DFT results

[GGA-PBEsol] Ni2AsPO8 in Imm2 (remark: doubtful: the cell and its end members may not have kept one structure): energy of mixing from NiAsO4 and NiPO4 in the I41md structure = 4.164 meV/atom